Compound & Case & Functional & Remark & Result \\
\hline
Si(111), with one H on each top Si atom & band of the umbrella of CH3 bonded to N (mixed with the antisymmetric deformation of CH3 bonded to N; 3 modes per cell) at the reacting site after the step Si-H* + Hf(NEtMe)4 → Si-Hf(NEtMe)3* + HNEtMe, 1.2 nm² cell & rev-vdW-DF2 & not checked against measurements; the product may have lower forms & IR intensity per cell from the dynamic dipole normal to the surface 2.2 km/mol \\
hydroxylated (101) face of α-cristobalite SiO$_2$ with 4.9 OH nm⁻² present as single silanols & band of the Si-O stretch of OH bonded to Si (mixed with the motion of the slab's own bonds; the 3rd highest in wavenumber of 3 such; one mode per cell) at the reacting site after the step O-H* + Si(nPr)(OMe)3 → O-Si(nPr)(OMe)2* + MeOH, cell area 1.6 nm² & rev-vdW-DF2 & not checked against measurements; the product may have lower forms & IR intensity per cell from the dynamic dipole normal to the surface 26 km/mol \\
hydroxylated monoclinic HfO2(-111), with 2.3 terminal OH and 2.3 bridging OH per nm² & band of the skeletal bend at Hf bonded to F and six O (mixed with the skeletal bend at W bonded to five F and two O; the 2nd highest in wavenumber of 4 such; one mode per cell) at the reacting site after the step O-H* + WF6 → O-WF5* + HF, 1.3 nm² cell & DFT-PBEsol & not checked against measurements; the product may have lower forms; rough, from few k-points & sum of the two in-plane components of the infrared intensity per cell 110 km/mol \\
Ge(001)-2×1 with adsorbed H on all spectator sites & band of the Ge-H stretch of GeH bonded to two Ge (one mode per cell) at the reacting site after the step GeH3* → GeH* + H2(g) (at the two atoms of one dimer (Ge-GeH3 and Ge-H)), cell area 2.6 nm² & DFT-PBEsol & not checked against measurements; the product may have lower forms & IR intensity per cell from the dynamic dipole normal to the surface 11 km/mol \\
NH$_2$/NH-terminated β-Si$_3$N$_4$(0001) (6.0 NH$_2$ nm⁻², 6.0 NH nm⁻²) & band of the antisymmetric N-H stretch of weakly hydrogen-bonded NH2 bonded to Si (7 modes per cell) at the reacting site before the step N-H* + MoF6 → N-MoF5* + HF, cell area 1.5 nm² & DFT-PBEsol & not checked against measurements; rough, from few k-points & sum of the two in-plane components of the infrared intensity per cell 250 km/mol \\
otherwise H-covered 3C-SiC(001)-2×1 & band of the C-H stretch of CH bonded to C and Si (2 modes per cell) at the reacting site after the step C2H2(g) → C2H2* (at the two atoms of one dimer (bare Si and bare Si)), cell area 1.5 nm² & DFT-PBEsol & not checked against measurements; the product may have lower forms; rough, from few k-points & sum of the two in-plane components of the infrared intensity per cell 5.6 km/mol \\
bare Co(0001) & band of the symmetric C-H stretch of CH3 bonded to C (one mode per cell) at the reacting site after the step EtSH → SEt* + H* (EtSH dissociates at a bond to H), 0.8 nm² cell & r²SCAN+rVV10 & not checked against measurements; the product may have lower forms & IR intensity per cell from the dynamic dipole normal to the surface 0.8 km/mol \\
clean Si0.75Ge0.25(001)-2×1 & band of the rock of SiH2 bonded to Si (mixed with the wag of SiH2 bonded to Si; one mode per cell) at the reacting site after the step Si2H6(g) → Si2H5* + H* (at the two atoms of one dimer (bare Si and bare Si)), cell area 2.4 nm² & DFT-PBEsol & not checked against measurements; the product may have lower forms & IR intensity per cell from the dynamic dipole normal to the surface 9.3 km/mol \\
hydroxylated α-Al$_2$O$_3$(0001) (15.3 bridging OH/nm²) & band of the rock of CH3 bonded to Si (the 2nd highest in wavenumber of 3 such; 2 modes per cell) at the reacting site after the step O-H* + SiMe3(NMe2) → O-SiMe3* + HNMe2, cell area 1.4 nm² & DFT-PBEsol & not checked against measurements; the product may have lower forms & IR intensity per cell from the dynamic dipole normal to the surface 2.9 km/mol \\
(NH$_2$ + H)/AlN(10$\bar{1}$0) at full coverage (one NH$_2$ atop each surface Al, one H atop each surface N) & band of the Mo-Cl stretch of Cl bonded to Mo (one mode per cell) at the reacting site after the step N-H* + MoO2Cl2 → N-MoO2Cl* + HCl, cell area 0.9 nm² & DFT-PBEsol & not checked against measurements; the product may have lower forms; less sure, as it couples to atoms that were held; rough, from few k-points & sum of the two in-plane components of the infrared intensity per cell 140 km/mol \\